Relaxed structures from a DFT study of O on N's site at the threading edge (a-type) dislocation in GaN (P63mc)

They can include metastable forms and reference structures, such as a clean host or a free molecule. Learned potentials proposed many of the starting structures, and made any amorphous part.

The defect in the dipole's cell (Ga340N339O, charge +1), relaxed in r2SCAN:
680
Lattice="27.1075 0 -0.0001 1.6682 27.6389 -0.0003 0 0 10.3674" pbc="T T T"
Ga 19.474 0.199 0.001
Ga 22.832 0.231 0
Ga 16.11 0.295 0.001
Ga 26.229 0.374 -0.001
Ga 12.709 0.489 0
Ga 22.7 11.155 -0.001
Ga 21.158 13.89 0.002
Ga 24.204 13.98 0.002
Ga 22.663 16.577 0.029
Ga 19.675 16.702 0.006
Ga 25.593 16.982 0.01
Ga 1.473 17.217 0.001
Ga 18.465 19.76 0.003
Ga 23.918 19.763 0.026
Ga 26.874 19.927 0.003
Ga 15.451 19.966 0.002
Ga 2.873 20.081 0
Ga 12.346 20.105 -0.001
Ga 24.716 22.526 0.013
Ga 17.544 22.579 0.011
Ga 28.106 22.714 0.002
Ga 14.184 22.769 0
Ga 19.419 25.149 0.009
Ga 22.832 25.109 0.01
Ga 26.269 25.274 0.004
Ga 15.998 25.355 0.004
Ga 2.567 25.452 0
Ga 12.615 25.537 0
Ga 9.276 25.619 -0.001
Ga 21.187 19.312 0.122
Ga 21.05 22.354 0.057
N 18.027 8.432 1.944
N 21.159 8.383 1.945
N 24.297 8.429 1.944
N 14.932 8.571 1.943
N 27.404 8.568 1.942
N 3.32 8.792 1.933
N 11.916 8.784 1.934
N 6.138 9.191 1.883
N 9.099 9.18 1.884
N 19.63 11.182 1.937
N 22.696 11.174 1.938
N 16.592 11.317 1.938
N 25.743 11.3 1.938
N 1.629 11.53 1.936
N 13.602 11.537 1.935
N 4.564 11.826 1.919
N 10.671 11.823 1.919
N 7.62 11.943 1.913
N 21.165 13.926 1.93
N 18.153 14.047 1.932
N 24.183 14.017 1.933
N 15.183 14.297 1.937
N 27.154 14.273 1.938
N 3.024 14.52 1.933
N 12.207 14.528 1.932
N 6.075 14.659 1.929
N 9.162 14.661 1.929
N 19.691 16.735 1.922
N 22.657 16.696 1.917
N 16.763 17.05 1.938
N 25.576 17.008 1.944
N 1.46 17.238 1.94
N 13.768 17.26 1.939
N 4.517 17.383 1.938
N 7.617 17.434 1.937
N 10.715 17.393 1.938
N 21.213 19.481 1.919
N 23.913 19.738 1.931
N 18.441 19.788 1.933
N 26.893 19.941 1.939
N 15.434 19.98 1.942
N 2.881 20.083 1.944
N 12.34 20.11 1.944
N 6.032 20.165 1.944
N 9.195 20.174 1.945
N 19.476 0.172 1.968
N 22.828 0.2 1.966
N 16.117 0.263 1.968
N 26.224 0.336 1.963
N 2.528 0.512 1.963
N 12.716 0.455 1.967
N 9.31 0.646 1.97
N 5.935 0.667 1.969
N 17.836 2.921 1.961
N 21.149 2.89 1.96
N 24.478 2.944 1.959
N 14.494 3.039 1.962
N 0.743 3.078 1.96
N 11.091 3.238 1.966
N 4.162 3.266 1.965
N 7.629 3.445 1.98
N 19.526 5.628 1.954
N 22.785 5.631 1.953
N 16.262 5.702 1.956
N 26.065 5.712 1.955
N 2.282 5.871 1.958
N 12.96 5.854 1.96
N 5.699 6.143 1.969
N 9.555 6.126 1.97
N 21.108 22.32 2.009
N 17.554 22.55 1.973
N 24.703 22.489 1.97
N 28.106 22.689 1.959
N 4.322 22.828 1.956
N 14.184 22.751 1.961
N 7.609 22.891 1.955
N 10.887 22.865 1.956
N 19.43 25.116 1.978
N 22.832 25.081 1.979
N 26.262 25.237 1.967
N 16.006 25.321 1.969
N 2.563 25.418 1.961
N 12.619 25.511 1.964
N 5.936 25.559 1.961
N 9.276 25.596 1.963
Ga 19.485 2.026 2.591
Ga 16.142 2.115 2.591
Ga 22.822 2.051 2.59
Ga 26.192 2.177 2.591
Ga 12.754 2.303 2.593
Ga 2.489 2.353 2.592
Ga 5.921 2.528 2.596
Ga 9.329 2.509 2.596
Ga 21.155 4.733 2.589
Ga 17.875 4.765 2.589
Ga 24.443 4.785 2.588
Ga 0.658 4.913 2.588
Ga 14.574 4.881 2.588
Ga 4.052 5.105 2.592
Ga 11.199 5.081 2.593
Ga 7.635 5.312 2.632
Ga 16.43 7.541 2.59
Ga 19.576 7.466 2.59
Ga 22.742 7.469 2.59
Ga 25.899 7.548 2.59
Ga 1.903 7.692 2.59
Ga 13.333 7.682 2.59
Ga 4.915 7.905 2.588
Ga 10.322 7.893 2.589
Ga 21.16 10.212 2.591
Ga 18.069 10.265 2.59
Ga 24.257 10.259 2.591
Ga 15.024 10.411 2.588
Ga 27.315 10.403 2.589
Ga 3.203 10.63 2.584
Ga 12.034 10.627 2.583
Ga 6.119 10.979 2.581
Ga 9.118 10.973 2.582
Ga 19.624 12.998 2.589
Ga 22.698 12.988 2.591
Ga 16.595 13.148 2.587
Ga 25.744 13.124 2.59
Ga 1.617 13.369 2.586
Ga 13.619 13.381 2.584
Ga 4.587 13.635 2.586
Ga 10.65 13.635 2.585
Ga 7.62 13.741 2.584
Ga 21.155 15.72 2.594
Ga 24.209 15.822 2.595
Ga 18.134 15.863 2.585
Ga 15.192 16.139 2.586
Ga 27.153 16.11 2.591
Ga 3.032 16.345 2.589
Ga 12.202 16.356 2.587
Ga 6.081 16.477 2.587
Ga 9.156 16.48 2.587
Ga 19.732 18.542 2.569
Ga 22.633 18.487 2.583
Ga 25.485 18.845 2.597
Ga 16.863 18.893 2.59
Ga 1.382 19.072 2.591
Ga 13.844 19.096 2.589
Ga 4.48 19.211 2.587
Ga 10.749 19.222 2.587
Ga 7.616 19.262 2.587
Ga 19.189 21.522 2.59
Ga 23.047 21.455 2.584
Ga 26.489 21.742 2.585
Ga 15.791 21.789 2.585
Ga 2.706 21.907 2.586
Ga 12.497 21.937 2.586
Ga 5.983 21.995 2.586
Ga 9.239 22.005 2.586
Ga 21.124 24.195 2.596
Ga 24.59 24.33 2.592
Ga 17.664 24.389 2.593
Ga 28.015 24.52 2.59
Ga 14.265 24.587 2.59
Ga 4.282 24.663 2.589
Ga 7.612 24.729 2.589
Ga 10.926 24.704 2.589
Ga 22.823 26.949 2.592
Ga 19.449 26.983 2.593
Ga 26.225 27.082 2.591
Ga 16.044 27.168 2.592
Ga 2.528 27.255 2.591
Ga 5.927 27.404 2.591
Ga 9.285 27.446 2.591
Ga 12.645 27.359 2.592
Ga 7.615 8.457 2.712
N 21.155 4.747 4.546
N 17.879 4.779 4.547
N 24.44 4.803 4.546
N 0.651 4.936 4.547
N 14.581 4.898 4.549
N 16.439 7.537 4.535
N 19.579 7.468 4.537
N 22.74 7.472 4.537
N 25.891 7.548 4.534
N 1.883 7.683 4.528
N 13.353 7.669 4.53
N 4.879 7.879 4.517
N 10.357 7.865 4.519
N 7.614 8.16 4.504
N 21.16 10.207 4.532
N 18.066 10.254 4.531
N 24.26 10.252 4.532
N 15.018 10.392 4.529
N 27.32 10.389 4.529
N 3.21 10.612 4.524
N 12.026 10.606 4.524
N 6.133 10.938 4.499
N 9.103 10.929 4.5
N 19.619 12.986 4.526
N 22.704 12.979 4.527
N 16.58 13.127 4.526
N 25.757 13.108 4.528
N 1.63 13.35 4.528
N 13.604 13.358 4.527
N 4.6 13.614 4.518
N 10.635 13.611 4.518
N 7.619 13.721 4.514
N 21.161 15.702 4.519
N 18.12 15.837 4.517
N 24.217 15.803 4.524
N 15.185 16.118 4.53
N 27.154 16.094 4.532
N 3.038 16.329 4.529
N 12.193 16.338 4.529
N 6.083 16.464 4.526
N 9.152 16.466 4.526
N 22.648 18.437 4.494
N 19.7 18.491 4.486
N 25.464 18.831 4.534
N 16.871 18.872 4.532
N 1.372 19.06 4.538
N 13.849 19.082 4.537
N 4.476 19.206 4.536
N 10.751 19.215 4.536
N 7.615 19.258 4.536
N 2.697 21.918 4.55
N 12.505 21.945 4.55
N 5.981 22.006 4.546
N 9.242 22.015 4.546
N 19.486 2.044 4.555
N 16.142 2.137 4.555
N 22.823 2.073 4.553
N 26.192 2.208 4.552
N 12.753 2.331 4.558
N 2.489 2.386 4.556
N 9.327 2.532 4.566
N 5.923 2.552 4.566
N 4.045 5.131 4.556
N 11.204 5.104 4.557
N 7.632 5.324 4.59
N 19.204 21.532 4.574
N 23.06 21.468 4.569
N 15.806 21.796 4.557
N 26.476 21.753 4.557
N 21.126 24.198 4.577
N 17.666 24.413 4.563
N 24.591 24.356 4.562
N 28.012 24.548 4.555
N 14.267 24.61 4.557
N 4.281 24.687 4.552
N 7.613 24.748 4.552
N 10.927 24.723 4.553
N 19.448 27 4.563
N 22.823 26.966 4.563
N 26.226 27.113 4.556
N 16.042 27.196 4.559
N 2.529 27.289 4.555
N 5.929 27.432 4.557
N 12.642 27.385 4.559
N 9.285 27.469 4.558
Ga 19.475 0.199 5.185
Ga 22.833 0.232 5.184
Ga 16.111 0.294 5.184
Ga 26.23 0.375 5.183
Ga 2.533 0.549 5.183
Ga 12.71 0.489 5.184
Ga 5.936 0.692 5.182
Ga 9.308 0.671 5.183
Ga 17.835 2.943 5.18
Ga 21.151 2.911 5.18
Ga 24.48 2.971 5.179
Ga 0.745 3.11 5.179
Ga 14.491 3.065 5.179
Ga 4.163 3.302 5.179
Ga 11.088 3.271 5.179
Ga 7.628 3.457 5.181
Ga 19.527 5.636 5.178
Ga 22.784 5.641 5.177
Ga 16.266 5.71 5.175
Ga 26.062 5.724 5.175
Ga 2.277 5.883 5.17
Ga 12.965 5.863 5.17
Ga 5.702 6.171 5.166
Ga 9.552 6.151 5.167
Ga 18.026 8.422 5.179
Ga 21.159 8.376 5.18
Ga 24.298 8.42 5.179
Ga 14.935 8.553 5.179
Ga 27.402 8.552 5.179
Ga 3.313 8.769 5.176
Ga 11.923 8.759 5.176
Ga 6.169 9.133 5.154
Ga 9.067 9.121 5.154
Ga 19.623 11.161 5.181
Ga 22.7 11.154 5.182
Ga 16.578 11.294 5.18
Ga 25.755 11.277 5.181
Ga 1.643 11.505 5.176
Ga 13.589 11.511 5.176
Ga 4.586 11.796 5.171
Ga 10.65 11.792 5.171
Ga 7.62 11.917 5.168
Ga 21.161 13.893 5.183
Ga 18.133 14.017 5.181
Ga 24.2 13.984 5.184
Ga 27.175 14.247 5.18
Ga 15.163 14.269 5.177
Ga 3.045 14.496 5.178
Ga 12.188 14.504 5.177
Ga 6.083 14.642 5.176
Ga 9.154 14.644 5.176
Ga 22.667 16.646 5.185
Ga 19.667 16.688 5.18
Ga 16.746 17.024 5.179
Ga 25.59 16.988 5.183
Ga 1.473 17.22 5.183
Ga 13.755 17.24 5.181
Ga 4.525 17.371 5.181
Ga 7.617 17.426 5.179
Ga 10.708 17.38 5.18
Ga 23.882 19.725 5.182
Ga 18.455 19.764 5.187
Ga 26.883 19.936 5.187
Ga 15.442 19.969 5.185
Ga 2.879 20.083 5.183
Ga 12.343 20.106 5.183
Ga 6.032 20.167 5.181
Ga 9.196 20.175 5.181
Ga 21.093 22.343 5.229
Ga 24.708 22.525 5.191
Ga 17.55 22.578 5.193
Ga 28.108 22.717 5.184
Ga 4.324 22.849 5.182
Ga 14.184 22.771 5.184
Ga 7.611 22.908 5.181
Ga 10.888 22.881 5.182
Ga 19.423 25.146 5.192
Ga 22.837 25.111 5.191
Ga 26.27 25.277 5.187
Ga 15.999 25.354 5.187
Ga 2.568 25.454 5.184
Ga 12.615 25.537 5.184
Ga 5.94 25.586 5.182
Ga 9.276 25.619 5.183
Ga 21.181 19.217 5.311
N 26.224 0.336 7.147
N 2.528 0.512 7.147
N 17.836 2.921 7.144
N 21.149 2.889 7.143
N 24.478 2.944 7.143
N 14.494 3.038 7.146
N 0.743 3.078 7.144
N 4.162 3.266 7.149
N 19.526 5.627 7.138
N 22.785 5.631 7.137
N 16.262 5.702 7.139
N 26.065 5.712 7.138
N 2.283 5.87 7.142
N 12.96 5.854 7.143
N 18.026 8.432 7.128
N 21.159 8.382 7.129
N 24.297 8.428 7.128
N 14.932 8.57 7.127
N 27.404 8.567 7.126
N 3.32 8.792 7.116
N 11.916 8.784 7.117
N 6.138 9.191 7.066
N 9.099 9.18 7.068
N 19.629 11.179 7.121
N 22.696 11.172 7.122
N 16.591 11.316 7.122
N 25.743 11.298 7.122
N 1.629 11.53 7.119
N 13.602 11.537 7.119
N 4.564 11.826 7.102
N 10.671 11.822 7.103
N 7.62 11.943 7.097
N 21.164 13.92 7.114
N 18.152 14.045 7.116
N 24.185 14.011 7.118
N 15.183 14.296 7.12
N 27.154 14.273 7.122
N 3.025 14.52 7.116
N 12.207 14.528 7.116
N 6.075 14.659 7.112
N 9.162 14.661 7.112
N 19.687 16.73 7.102
N 22.657 16.68 7.119
N 16.761 17.049 7.121
N 25.576 17.008 7.123
N 1.461 17.239 7.124
N 13.767 17.26 7.123
N 4.517 17.383 7.122
N 7.617 17.434 7.121
N 10.714 17.393 7.122
N 21.194 19.479 7.122
N 23.914 19.74 7.127
N 18.435 19.787 7.12
N 26.895 19.943 7.128
N 15.431 19.981 7.127
N 2.882 20.084 7.128
N 12.339 20.11 7.129
N 6.032 20.165 7.129
N 9.195 20.174 7.129
N 28.105 22.689 7.144
N 4.321 22.828 7.14
N 14.185 22.751 7.144
N 7.609 22.891 7.139
N 10.887 22.865 7.14
N 2.562 25.418 7.146
N 12.619 25.511 7.148
N 5.936 25.559 7.145
N 9.276 25.596 7.147
N 19.476 0.172 7.152
N 22.828 0.199 7.15
N 16.118 0.262 7.151
N 12.716 0.454 7.15
N 9.31 0.646 7.153
N 5.935 0.667 7.152
N 11.091 3.238 7.15
N 7.629 3.445 7.163
N 5.699 6.143 7.153
N 9.555 6.126 7.154
N 21.119 22.316 7.188
N 17.557 22.549 7.157
N 24.698 22.487 7.159
N 19.432 25.114 7.162
N 22.833 25.081 7.162
N 26.262 25.236 7.152
N 16.007 25.32 7.152
Ga 19.719 18.534 7.75
Ga 22.636 18.476 7.678
Ga 19.485 2.026 7.774
Ga 16.142 2.115 7.774
Ga 22.822 2.05 7.774
Ga 26.192 2.177 7.774
Ga 12.754 2.303 7.776
Ga 2.489 2.353 7.776
Ga 5.921 2.528 7.779
Ga 9.329 2.509 7.78
Ga 21.155 4.732 7.772
Ga 17.875 4.765 7.772
Ga 24.443 4.785 7.772
Ga 0.658 4.913 7.772
Ga 14.574 4.881 7.772
Ga 4.052 5.104 7.776
Ga 11.199 5.081 7.777
Ga 7.635 5.312 7.815
Ga 16.43 7.54 7.773
Ga 19.576 7.466 7.773
Ga 22.742 7.468 7.773
Ga 25.9 7.547 7.773
Ga 1.903 7.692 7.773
Ga 13.332 7.681 7.774
Ga 4.915 7.905 7.772
Ga 10.322 7.893 7.773
Ga 21.16 10.211 7.774
Ga 18.069 10.264 7.774
Ga 24.257 10.258 7.774
Ga 15.024 10.41 7.772
Ga 27.315 10.403 7.773
Ga 3.203 10.63 7.767
Ga 12.034 10.627 7.767
Ga 6.119 10.979 7.765
Ga 9.118 10.972 7.765
Ga 19.622 12.995 7.771
Ga 22.698 12.986 7.774
Ga 16.593 13.147 7.771
Ga 25.746 13.121 7.772
Ga 1.617 13.369 7.769
Ga 13.618 13.381 7.767
Ga 4.587 13.635 7.769
Ga 10.65 13.635 7.769
Ga 7.62 13.741 7.768
Ga 21.149 15.713 7.766
Ga 24.215 15.815 7.769
Ga 18.132 15.861 7.768
Ga 15.191 16.139 7.769
Ga 27.153 16.111 7.771
Ga 3.033 16.345 7.771
Ga 12.202 16.356 7.771
Ga 6.081 16.477 7.77
Ga 9.156 16.479 7.77
Ga 25.485 18.845 7.769
Ga 16.858 18.892 7.77
Ga 1.383 19.072 7.772
Ga 13.842 19.095 7.773
Ga 4.48 19.211 7.771
Ga 10.749 19.222 7.771
Ga 7.616 19.262 7.771
Ga 23.034 21.448 7.752
Ga 19.195 21.518 7.763
Ga 26.484 21.744 7.764
Ga 15.793 21.789 7.768
Ga 2.705 21.907 7.769
Ga 12.498 21.937 7.77
Ga 5.983 21.995 7.77
Ga 9.239 22.006 7.77
Ga 21.126 24.192 7.774
Ga 24.589 24.327 7.771
Ga 17.665 24.388 7.775
Ga 28.014 24.519 7.773
Ga 14.265 24.587 7.774
Ga 4.281 24.663 7.772
Ga 7.612 24.729 7.773
Ga 10.926 24.704 7.773
Ga 22.823 26.948 7.776
Ga 19.449 26.982 7.775
Ga 26.224 27.081 7.774
Ga 16.045 27.168 7.776
Ga 2.528 27.255 7.775
Ga 5.927 27.404 7.774
Ga 9.285 27.446 7.775
Ga 12.645 27.359 7.775
Ga 7.615 8.457 7.896
N 19.486 2.044 9.739
N 16.142 2.137 9.739
N 22.823 2.072 9.737
N 26.191 2.207 9.736
N 12.753 2.331 9.742
N 2.489 2.386 9.74
N 5.922 2.552 9.75
N 21.156 4.747 9.73
N 17.879 4.779 9.731
N 24.44 4.803 9.729
N 0.651 4.936 9.731
N 14.581 4.898 9.732
N 4.045 5.131 9.74
N 11.204 5.105 9.741
N 16.439 7.537 9.719
N 19.579 7.469 9.721
N 22.74 7.473 9.72
N 25.891 7.548 9.718
N 1.882 7.684 9.712
N 13.353 7.669 9.713
N 4.879 7.879 9.701
N 10.358 7.866 9.703
N 7.614 8.16 9.688
N 21.16 10.209 9.716
N 18.066 10.256 9.715
N 24.26 10.253 9.715
N 15.019 10.393 9.713
N 27.32 10.389 9.713
N 3.21 10.612 9.708
N 12.026 10.606 9.708
N 6.133 10.937 9.683
N 9.104 10.929 9.684
N 19.618 12.989 9.709
N 22.703 12.983 9.711
N 16.583 13.131 9.71
N 25.758 13.11 9.71
N 1.63 13.351 9.711
N 13.605 13.359 9.711
N 4.601 13.613 9.702
N 10.635 13.612 9.702
N 7.619 13.721 9.697
N 21.156 15.71 9.696
N 18.131 15.849 9.702
N 24.217 15.813 9.702
N 15.188 16.118 9.713
N 27.152 16.095 9.715
N 3.038 16.329 9.713
N 12.195 16.338 9.712
N 6.083 16.465 9.71
N 9.152 16.467 9.71
O 22.645 18.416 9.668
N 19.757 18.506 9.668
N 25.428 18.82 9.713
N 16.888 18.868 9.714
N 1.361 19.056 9.72
N 13.856 19.081 9.721
N 4.472 19.205 9.72
N 10.753 19.215 9.72
N 7.615 19.258 9.72
N 23.017 21.405 9.749
N 26.467 21.744 9.74
N 15.807 21.794 9.74
N 2.694 21.916 9.733
N 12.506 21.944 9.733
N 5.979 22.005 9.73
N 9.241 22.014 9.73
N 24.581 24.346 9.744
N 17.666 24.412 9.747
N 28.009 24.544 9.738
N 14.267 24.609 9.74
N 4.28 24.686 9.736
N 7.613 24.748 9.735
N 10.927 24.722 9.737
N 19.448 27.001 9.746
N 22.822 26.963 9.746
N 26.224 27.109 9.74
N 16.042 27.196 9.742
N 2.528 27.287 9.738
N 5.929 27.431 9.741
N 12.642 27.385 9.743
N 9.285 27.468 9.742
N 9.327 2.531 9.75
N 7.632 5.323 9.774
N 19.207 21.53 9.755
N 21.122 24.195 9.758
Ga 6.169 9.133 10.337
Ga 9.067 9.121 10.338
Ga 2.532 0.548 10.366
Ga 5.936 0.692 10.366
Ga 9.308 0.67 10.366
Ga 17.835 2.943 10.364
Ga 21.151 2.911 10.364
Ga 24.48 2.97 10.363
Ga 0.744 3.109 10.363
Ga 14.491 3.066 10.363
Ga 4.163 3.301 10.362
Ga 11.088 3.271 10.363
Ga 7.628 3.457 10.364
Ga 19.527 5.636 10.361
Ga 22.784 5.641 10.361
Ga 16.266 5.71 10.359
Ga 26.062 5.724 10.358
Ga 2.277 5.883 10.353
Ga 12.965 5.864 10.354
Ga 5.702 6.171 10.35
Ga 9.552 6.151 10.351
Ga 18.026 8.422 10.363
Ga 21.159 8.376 10.364
Ga 24.297 8.42 10.363
Ga 14.935 8.554 10.363
Ga 27.402 8.552 10.363
Ga 3.313 8.769 10.36
Ga 11.923 8.76 10.36
Ga 19.622 11.162 10.366
Ga 16.579 11.296 10.363
Ga 25.756 11.277 10.365
Ga 1.643 11.505 10.36
Ga 13.59 11.511 10.359
Ga 4.586 11.796 10.355
Ga 10.65 11.792 10.354
Ga 7.621 11.917 10.352
Ga 18.135 14.023 10.365
Ga 27.177 14.247 10.364
Ga 15.163 14.269 10.361
Ga 3.046 14.496 10.362
Ga 12.188 14.504 10.361
Ga 6.084 14.642 10.36
Ga 9.154 14.644 10.359
Ga 16.748 17.022 10.366
Ga 13.757 17.239 10.366
Ga 4.525 17.371 10.365
Ga 7.617 17.426 10.363
Ga 10.709 17.38 10.364
Ga 6.03 20.167 10.365
Ga 9.197 20.175 10.365
Ga 4.322 22.848 10.366
Ga 7.611 22.907 10.365
Ga 10.888 22.88 10.366
Ga 5.939 25.585 10.366
